According to r²SCAN, pentatitanium trisilicide (space group P6₃/mcm) (structure type Mn₅Si₃, tensile axis ∥ [0001], other σ_ij = 0) (remark: run without spin, though a magnetic state lies lower at the highest stress; past the first instability in r2SCAN) has a spacing of the Ti-Ti neighbours stretched most by the load at 10% strain in tension of 2.811 angstrom, a spacing of the Ti-Ti neighbours stretched most by the load at 12.5% strain in tension of 2.875 angstrom, a spacing of the Ti-Ti neighbours stretched most by the load at 15% strain in tension of 2.939 angstrom, a spacing of the Ti-Ti neighbours stretched most by the load at 17.5% strain in tension of 3.002 angstrom, a spacing of the Ti-Ti neighbours stretched most by the load at 20% strain in tension of 3.066 angstrom and a spacing of the Ti-Ti neighbours stretched most by the load at 22.5% strain in tension of 3.130 angstrom.
At the r²SCAN level, titanium aluminide (space group P4/mmm) (L1₀, uniaxial tension along [100], other stresses relaxed) (remark: run without spin, though a magnetic state lies lower at the highest stress) shows a spacing of the Ti-Ti neighbours stretched most by the load at 12.5% strain in tension of 2.973 angstrom.